With DFT-PBEsol, we obtain for barium hafnium sulfide [I4/mcm, tetragonal] a mean electron mass of 0.32 m_e.
Calculations on Ge2VAsS5 [P3m1, trigonal] with rVV10 yield a largest spin moment on one atom of 1.754 μB.
With PBE+D3(BJ), we obtain for LiAsI4 [C2/m] a hole mass (harmonic mean over directions) of 0.859 m_e, a shear modulus (Hill average) of 10.39 GPa, a Young's modulus (Hill average) of 25.95 GPa and a Poisson's ratio (Hill average) of 0.249.
Calculations on PtMoS4 [P-3m1, trigonal] (uniaxial strain ε = +2% along [0001]) with PBE+D3(BJ) yield a lattice constant a of 3.233 Å, a lattice constant c of 23.59 Å, a density of 6.519 g/cm³, a mean distance to the nearest neighbour of 2.419 Å, a shortest distance from Pt to its first shell of neighbours of 2.394 Å and a longest distance from Pt to its first shell of neighbours of 2.466 Å.